We ran r²SCAN+rVV10 on (NH₄)₂Cd(NH₃)₂(C₂O₄)Cl₂ (P1̄) and found that its self-trapped hole level depth is 3.60 eV and its self-trapping energy E_ST of a hole is 1.01 eV.
When Zn₂SiO₄-IV is calculated with DFT (r2SCAN), the self-trapped hole level depth is 1.75 eV and the self-trapping energy E_ST of a hole is 0.60 eV.